Co2Ag2AlBi (space group P3m1) | GGA-PBE | E_form 0.18 eV/atom
V3P2Se3 (space group No. 189) | SevenNet-0 (machine-learned potential) | E_form -0.22 eV/atom
TaCo2Al (space group P4/mmm), spins ferromagnetic | GGA-PBEsol | E_form -0.36 eV/atom
Ba3LaSi8 (space group Cmmm) | GGA-PBEsol | E_form -0.44 eV/atom
Lu2InGaSe6 (space group P-3m1) | PET-MAD-S 1.6 (machine-learned potential) | E_form -1.01 eV/atom
Cu2NiSnS4 (space group I-42m) | GGA-PBE | E_form -0.32 eV/atom
ordered HgTe0.25Se0.25S0.5 (space group No. 8) | MS2 | E_form -0.16 eV/atom
Al2NAs (space group No. 115) | GGA-PBE | E_form -0.57 eV/atom
SmLa2Ni2Sb7 (space group No. 65) | GGA-PBE | E_form -0.58 eV/atom
Cu2InAlO4 (space group R-3m) | GGA-PBEsol | E_form -1.55 eV/atom
Ga2PN (space group No. 46), chemically ordered, C2 | MACE-MPA-0 (machine-learned potential) | E_form -0.22 eV/atom
Cu3Au3Sn2 (space group P-6m2) | optB86b-vdW (remark: doubtful: it includes the strain energy of another functional's geometry) | E_form -0.01 eV/atom
ScPdZn (space group No. 63) | r2SCAN+rVV10 | E_form -0.75 eV/atom
YCd4AsO4 (space group P4/mmm) | SevenNet-l3i5 (machine-learned potential) | E_form -1.26 eV/atom
Na2Te (space group No. 62) | SevenNet-l3i5 (machine-learned potential) | E_form -0.93 eV/atom [expt.: Na2Te (Fm-3m): formation enthalpy = -343.2 kJ/mol]
Li2VSe2 (space group No. 23) | r²SCAN (remark: doubtful: it includes the strain energy of another functional's geometry) | E_form -1.05 eV/atom